Formula  Space group  Theory  ΔH<sub>mix</sub> relative to AgGaSTe (I212121) and AgAlSTe (I212121) [meV/atom]
Ag2 Al1 Ga1 S2 Te2  C2  r2SCAN  0.696